| Crystal | Space group | Functional | Result |
|---|---|---|---|
| LuCoRh2B2 | No. 65 | r2SCAN+rVV10 | intraband plasma frequency maximised over crystal directions 6.13 eV; difference between the maximum and minimum plasma frequencies 3.44 eV |
| Ca3GeO | P-62c | r2SCAN | density ρ 3.29 g/cc; E_hull (compound itself excluded from the hull) 22 meV/atom; E_coh per atom 4.31 eV/atom |
| Ti2CoGa8 | No. 123 | r2SCAN | rms group velocity of electrons at the Fermi energy 5.78 10⁵ m/s; maximum-to-minimum plasma frequency ratio 1.82 |
| As4SeS4 | No. 15 | r2SCAN+rVV10 | V/N 26.2 A^3/atom |